TiN(100) (clean surface), reaction RuCp2 → C10H9Ru* + H* (by C-H scission, on the surface's metal atoms; RuCp2 = bis(cyclopentadienyl)ruthenium) at a full inhibitor layer of acetic acid (bound by AcOH → C2H3O2* + ½ H2; 5.6 per nm²), less one molecule per cell,, 1.78 nm² surface unit cell / rev-vdW-DF2//r2SCAN+rVV10 (remark: not checked against measurements; from a constrained structure, not a true saddle) / ETS relative to the separated reactants 0.64 eV / activation energy Ea referenced to the adsorbed state 1.56 eV / change in transition-state energy due to the inhibitor (inhibited − uninhibited, most favorable site on each) -0.19 eV
Mn-for-S substitution in a freestanding 2H-phase WS2 monolayer / rev-vdW-DF2 (remark: not checked against measurements) / formation energy when neutral (from α-Mn and α-S) 3.75 eV
In-Ga-Zn oxide (amorphous, 1:1:4 metal atomic ratio), H atom (of a hydroxyl; nearest O at 1.015 and 1.50 Å; its O has Zn at 1.94 Å (which has 4 O), In at 2.06 Å (3 O)) at interstitial H (charge -1; as a hydroxyl; nearest metals Zn at 2.2 Å, Zn at 2.3 Å, In at 2.5 Å, Zn at 2.7 Å and Zn at 2.9 Å) / HSE06 on r2SCAN geometries (remark: such values missed their lab check, which had only other elements; a learned potential made the glass; metals trap two of the electrons, and in HSE06 such forms are almost never as stable as charge +1; includes a lasting rearrangement of the glass) / quadrupolar coupling C_Q(²H) 0.156 MHz / quadrupole asymmetry parameter η 0.16
gas-phase reaction HfCpCl3 + SiH(NH2)3 → HfHCpCl2 + SiCl(NH2)3, second reactant: a molecular model of a hydride on nitride; surface modeled: silicon nitride / ωB97X-D3(BJ) (remark: another of the model's groups binds in the highest saddle, which may lie too low) / activation entropy at 298 K and 1 bar relative to the separated reactants on the singlet surface -221.9 J/(mol K) / ZPE correction to the singlet barrier height measured from the isolated reactants 8.5 kJ mol⁻¹
gas-phase dissociation GeMe3(SiCl3) → GeMe2(SiCl3) + CH3 / PBE0-D3(BJ)//ωB97X-D3(BJ) (remark: not checked against measurements) / bond dissociation energy at 0 K 3.25 eV
Zn/Hf co-doped rocksalt GaN with 8.33% Zn and 8.33% Hf on the cation sites, fully relaxed, single Ga40Zn4Hf4N48 SQS / r2SCAN+rVV10 / average effective coordination number of Ga 5.9 / average first-shell bond length of Ga 2.112 Å / average effective coordination number of Hf 5.9 / average first-shell bond length of Hf 2.169 Å / average effective coordination number of Zn 5.9 / average first-shell bond length of Zn 2.193 Å
non-crystalline SiO2 with 4.1 surface OH groups per square nanometer, tetrakis(dimethylamido)hafnium adsorbed on a full inhibitor layer of dichlorodimethylsilane (bound by SiMe2Cl2 + H* → SiC2H6Cl* + HCl; 2.8 per nm²), 1.45 nm² surface unit cell / transition-state theory on optB88-vdW//r2SCAN+rVV10 (remark: not checked against measurements; one patch of a glass that a learned potential made; the slab has a lower form; with estimated vibrations) / base-10 logarithm of the rate constant for desorption of the intact molecule in s⁻¹ at 150 °C 9.4 / base-10 logarithm of the rate constant for desorption of the intact molecule in s⁻¹ at 250 °C 11.3 / base-10 logarithm of the rate constant for desorption of the intact molecule in s⁻¹ at 350 °C 12.5
cherepanovite (RhAs), r2SCAN cell and atomic positions, with c > a > b / LAK / ballistic-limit conductance per cross-sectional area, current crossing the (111) plane 0.368 ×10¹⁵ S/m²